Computed values

compound & symmetry & system & theory & remark & result \\
\hline
EuGe2-type BaSi$_2$ & - & - & LDA & - & DOS within ~0.4 eV of E$_F$ 0.373 states/eV per atom \\
TiMo$_5$Pt$_2$ & P$\bar{4}$m2, no. 115 & neutral vacant Ti site, simulation box of 32 atoms & MS1 & - & DOS within ~0.4 eV of E$_F$ 0.937 states/eV per atom \\
Ti$_4$ZnN$_2$ & Cmcm, no. 63 & neutral vacant Zn site, simulation box of 42 atoms & PBEsol & - & DOS within ~0.4 eV of E$_F$ 0.493 states/eV per atom \\
Hf2TaNbGe2 & Immm & Ti substituting for Hf, 1 in 10 & PBEsol & - & DOS within ~0.4 eV of E$_F$ 0.484 states/eV per atom \\
Sc$_6$CuTe$_2$ & P$\bar{6}$2m, no. 189 & neutral vacant Sc site (11-fold site), simulation box of 27 atoms & PBEsol & - & DOS within ~0.4 eV of E$_F$ 1.168 states/eV per atom \\
Mg2AuAg & Fm-3m & Li substituting for Mg, 1 in 16 & PBEsol & - & DOS within ~0.4 eV of E$_F$ 0.270 states/eV per atom \\
NiAs-type TiSe & P6$_3$/mmc, no. 194 & Mo-for-Ti substitution, 1 out of 18 & HISS & doubtful: the k-mesh, or the interpolation on it, may be too coarse & DOS within ~0.4 eV of E$_F$ 0.410 states/eV per atom \\
TiNb5C3 & R3 & neutral Nb vacancy (site 3 of 3), 36-atom cell & SOGGA & - & DOS within ~0.4 eV of E$_F$ 0.655 states/eV per atom \\
Ni$_2$AlO$_4$ & I4$_1$/amd, no. 141 & - & v2-sregTM & - & DOS within ~0.4 eV of E$_F$ 0.435 states/eV per atom; spin polarisation of the electronic states near the Fermi level 96.43 %; maximum site-projected spin moment 1.294 μ_B \\
K$_4$Au$_7$Ge$_2$ & R$\bar{3}$m, no. 166 & Ga-for-Ge substitution, 1 out of 4 & N12 & - & DOS within ~0.4 eV of E$_F$ 0.248 states/eV per atom \\
Hf4Ti3CN6 & R3m & Sn substituting for Ti (site 1 of 3), 8.33% Sn & r²SCAN+rVV10 & - & DOS within ~0.4 eV of E$_F$ 0.328 states/eV per atom \\
Ti4C3S & P63/mmc & - & LDA & - & DOS within ~0.4 eV of E$_F$ 0.278 states/eV per atom \\
Ba$_2$PdAg$_3$Ga$_4$ & P$\bar{4}$m2, no. 115 & - & r²SCAN+SOC & - & DOS within ~0.4 eV of E$_F$ 0.537 states/eV per atom \\
Ca2Pd4Ga3Sn & P-4m2 & neutral Sn-on-Pd antisite (site 2 of 3), 30-atom cell & PBEsol & - & DOS within ~0.4 eV of E$_F$ 0.457 states/eV per atom \\
Fe$_3$Si & P4/mmm, no. 123 & neutral vacant Fe site (next to 4 Fe and 4 Si), simulation box of 32 atoms & LDA & - & DOS within ~0.4 eV of E$_F$ 0.871 states/eV per atom; spin polarisation of the electronic states near the Fermi level 11.80 %; net μ$_{spin}$ per cell 27.68 μ_B; maximum site-projected spin moment 2.273 μ_B \\
CaZn$_2$Al$_2$ & Cmme, no. 67 & Tl-for-Al substitution (5-fold site), 1 out of 12 & BEEF-vdW & - & DOS within ~0.4 eV of E$_F$ 0.346 states/eV per atom \\
Zr$_2$TiGa$_2$ & C2/m, no. 12 & Nb-for-Ti substitution, 1 out of 7 & HSE12 & - & DOS within ~0.4 eV of E$_F$ 0.557 states/eV per atom \\
Fe2RhAu & P4/mmm & neutral Fe-on-Rh antisite, 32-atom cell & PBEsol & - & DOS within ~0.4 eV of E$_F$ 0.855 states/eV per atom; spin polarisation of the electronic states near the Fermi level -36.33 %; net μ$_{spin}$ per cell 54.17 μ_B; maximum site-projected spin moment 2.909 μ_B \\
NbWRuCo$_5$ & Pmm2, no. 25 & neutral vacant W site, simulation box of 32 atoms & r2SCAN & - & DOS within ~0.4 eV of E$_F$ 1.072 states/eV per atom \\
MgRhSb & F$\bar{4}$3m, no. 216 & Ca-for-Mg substitution, 1 out of 8 & AM05 & - & DOS within ~0.4 eV of E$_F$ 0.606 states/eV per atom \\
TaNb$_2$MoGe$_8$ & Pm, no. 6 & neutral interstitial Ta, simulation box of 24 atoms & optB88-vdW & - & DOS within ~0.4 eV of E$_F$ 0.257 states/eV per atom \\
Sc3Pd2In3 & P-62m & Zn substituting for In, 1 in 9 & r2SCAN & doubtful: the average over energy may be far from the value at the Fermi level itself, and can even change the other way & DOS within ~0.4 eV of E$_F$ 0.557 states/eV per atom \\
SrMg$_5$Y$_4$ & P4/mmm, no. 123 & Hf-for-Y substitution (next to 8 Mg and 6 Y), 1 out of 16 & PBEsol & - & DOS within ~0.4 eV of E$_F$ 0.994 states/eV per atom \\
La3Au8In3 & C2/m & neutral Au vacancy (6-fold site), 28-atom cell & WC & - & DOS within ~0.4 eV of E$_F$ 0.558 states/eV per atom \\